Simulation summary

## Cu<sub>2</sub>Pt (No. 227)
PBEsol results
electron-phonon resistivity at 300 K: 5.1 μΩ cm

## W<sub>2</sub>AgRh (No. 25)
r2SCAN results
electron-phonon resistivity at 300 K: 27.5 μΩ cm

## SrMgTaPt2 (I-4m2)
PBEsol results
electron-phonon resistivity at 300 K: 142.7 μΩ cm

## MoCuNi<sub>2</sub> (No. 119)
PBEsol results
electron-phonon resistivity at 300 K: 35.9 μΩ cm

## Sr<sub>2</sub>RhAl (No. 160)
PBEsol results
electron-phonon resistivity at 300 K: 25.0 μΩ cm

## SrCaRhGa (No. 160)
PBEsol results
electron-phonon resistivity at 300 K: 28.9 μΩ cm

## SnCu (No. 63)
PBEsol results
electron-phonon resistivity at 300 K: 7.4 μΩ cm

## MoCu<sub>3</sub> (No. 25)
PBEsol results
electron-phonon resistivity at 300 K: 36.0 μΩ cm

## TiV<sub>2</sub>Ru (No. 216)
PBEsol results
electron-phonon resistivity at 300 K: 12.8 μΩ cm

## YMgAl (No. 74), in the unit cell of CaMgAl
r2SCAN results
electron-phonon resistivity at 300 K: 31.7 μΩ cm

## Au<sub>2</sub>Pd<sub>2</sub>In (No. 12), in the unit cell of Au<sub>2</sub>Cu<sub>2</sub>In
r2SCAN results
electron-phonon resistivity at 300 K: 3.5 μΩ cm

## InHfZn (No. 107)
PBEsol results
electron-phonon resistivity at 300 K: 22.4 μΩ cm